First-principles data

Calculations on V_O + N near the interface of a-HfO2 on a-In3GaZn2O8 (0.5 angstroms inside the In3GaZn2O8 (amorphous) from interface 1) with r2SCAN (remark: one site in one model; a metastable level in HSE06; the glass itself may hold the carrier; the passivant doesn't stay bonded at the defect; includes a wider rearrangement of the stack; its depth differs with its charge; the same calculation in HSE06 missed its lab check) yield an Et − Ev (+5/+4), a-In3GaZn2O8 of 1.07 eV.
With HISS, we obtain for V_O + S near the interface of a-Al2O3 on a-In3GaZn2O8 (0.4 angstroms inside the In3GaZn2O8 (amorphous) from interface 1) (remark: one site in one model; a metastable level in HSE06; the passivant doesn't stay bonded at the defect; includes a wider rearrangement of the stack; an unsure charge correction; its depth differs with its charge; the same calculation in HSE06 missed its lab check) an Et − Ev (+5/+4), a-In3GaZn2O8 of 1.90 eV.